[r2SCAN+D3(BJ)] Sr2TeBr2 [P-3m1], Se substituting for Br, 1 in 12: calculated max. energy gap near E_F = 2.637 eV, calculated gap between the highest occupied and lowest unoccupied levels = 0.478 eV
[HSE06] HfWTi3C5 [R3m], neutral Ti-on-Hf antisite, 40-atom cell: average DOS within approximately ±0.4 eV of the Fermi level = 0.177 states/eV per atom
[r²SCAN] Sr3Si5 [#157], neutral Si vacancy (3-fold site), 48-atom supercell, Si-rich conditions (remark: doubtful): E_f = 1.98 eV
[PBEsol] RuPt2NiAl4 [#139], neutral antisite Ni on the Ru sublattice, 32-site supercell, all Δμ = 0 relative to the elemental phases: E_f = 0.56 eV